{"formula": "calcium zinc oxide (Ca3ZnO4)", "sg": "Cmmm, orthorhombic", "xc": "r²SCAN", "lattice constant a [Å]": 6.557, "lattice constant b [Å]": 9.386, "c-axis lattice parameter [Å]": 3.303, "theoretical density [g/cm³]": 4.078, "avg. NN distance rNN [Å]": 2.305, "average distance from Ca to its 6 nearest neighbors [Å]": 2.351}